DFT results

| Formula | Space group | System | Method | Remark | Result |
|---|---|---|---|---|---|
| second intermediate in the aqueous cleavage of the Si-O bond of Si(OSiH3)3-OSiH3 (a cluster model of SiO2) by HF with H3PO4 | - | 3 further explicit waters, etchant at 1 mol/L, its parts already together, associative path; at this point: adduct | ωB97M-V/SMD//B3LYP-D4 | - | Si–O(leaving group) Wiberg bond index 0.37; intrinsic atomic orbital (IAO) charge on the Si center 1.91 e; leaving-oxygen IAO charge -0.84 e; new-bond Si–F Wiberg index 0.52 |
| monoclinic ZrO2 | P21/c | Te on O's site, charge -1, spin 1/2, on the O site with 3 Zr at a mean 2.09 Å, about C1 symmetry, nucleus: Zr with 7 O at 2.04 to 2.30 Å, 3.07 Å from the atom with the most spin | HSE06 | hardly checked against measurements for such a metal; much of the isotropic part may be the PAW potential's error; the isotropic part is numerically unsure by about 3 MHz; the orbital term is left out, and may be large; the isotropic part lacks core polarization | zirconium-91 principal hyperfine coupling (smallest in magnitude) 15.3 MHz; zirconium-91 principal hyperfine coupling (intermediate in magnitude) 29.3 MHz; zirconium-91 principal hyperfine coupling (largest in magnitude) 39.3 MHz |
| zinc-blende CdTe | F-43m | interstitial Ag | DD-RSH-CAM | a lower state may be missing; this method missed its lab check | maximum stable charge state, q_max 1 e; lowest stable defect charge state 0.00 e |
| amorphous InGaZnO4 of low density (4.75 g/cm³) | - | O atom (bonded to 2 In and 2 Zn; 2.86 Å from the defect) at an O vacancy holding two H (charge 0; as two H on metals; the missing O was bonded to 1 In and 3 Zn; nearest metals Zn at 1.8 Å, In at 1.9 Å, Zn at 2.0 Å, Zn at 3.2 Å and Zn at 3.2 Å) | r2SCAN | not checked against measurements; a learned potential made the glass; includes a lasting rearrangement of the glass; with the core hole its sign may differ | initial-state ΔBE(O 1s) vs. the O mean in the defect-free film 0.26 eV; O 1s binding energy shift in the initial-state approximation, relative to the same atom without the defect 0.16 eV |